First-principles data

BiGaO₃ (space group C2/m) by SevenNet-l3i5 (machine-learned potential) -> volume 13.8 A^3/atom
Cd₂SeTe (space group P-6m2) by MACE-MPA-0 (machine-learned potential) -> volume 26.4 A^3/atom
BaHgF₄ (space group R-3m), pressure: 2 GPa by PBE -> volume 17.5 A^3/atom
Al₂CO (space group F-43m) by PBE+D3(BJ) -> volume 11.5 A^3/atom